Calculated properties

| Compound | Symmetry | Functional | Result |
|---|---|---|---|
| Ta2W6HgBi | P4/nmm | r²SCAN+rVV10 | net magnetic moment μ 0.00 μB per atom |
| LiCoAlO4 | #15 | r²SCAN+U | largest atom-resolved magnetic moment 1.01 Bohr magnetons; saturation magnetisation μ_0M_s 0.00 T; magnetic energy difference ΔE = E_other − EFM (lowest-energy other order) -5 meV per magnetic atom |